Computed values

S<sub>P</sub> in trigonal In<sub>3</sub>PSb<sub>2</sub> (P-3m1, #164) (substituted fraction x = 1/4) was studied in r2SCAN, where its D(E) averaged from about 0.4 eV below to about 0.4 eV above E<sub>F</sub> equals 0.452 states/eV per atom.
Within HSE06+D3(BJ), Cl<sub>S</sub> (site 2 of 6) in monoclinic ScAs<sub>3</sub>S<sub>6</sub> (P2<sub>1</sub>/m, #11) (substituted fraction x = 1/24) (remark: doubtful: it includes the strain energy of another functional's geometry) is found to have a ΔE<sub>sub</sub> of 0.58 eV.